Formula & Space group & Case & Theory & Remark & Result \\
\hline
Fe & - & thin (0001)-oriented layer, about 8 Å thick, with In for the outermost Fe & HSE06 & doubtful & work function 2.81 eV \\
MgTa$_4$Rh$_5$ & #123 & $\mathrm{Vac_{Ta}}^{×}$ (site 2 of 2), 40-atom cell & r2SCAN & - & density of states within about 0.4 eV of the Fermi level 0.709 states/eV per atom \\
C54 TiSi2 & Fddd & Pb substituting for Si, 1 in 24 & BEEF-vdW & doubtful: it includes the strain energy of another functional's geometry & substitution energy 2.80 eV \\
Cd$_7$ZnSe$_5$Te$_3$ & #156 & $\mathrm{Vac_{Cd}}^{×}$ (site 5 of 7), 48-atom cell, from the pure elements & MACE-MPA-0+D3(BJ) (machine-learned potential) & - & formation energy 2.15 eV \\